{"compound": "reaction H₂O* → OH* + H* on Ru(0001) precovered with 0.6 p-cymene per nm²", "system": "1.59 nm² cell, cymene: p-cymene", "method": "RPBE//rev-vdW-DF2", "remark": "the clean surface's cell may differ in width", "energy of the transition state less that on the clean surface, both relative to the gas [eV]": -0.07}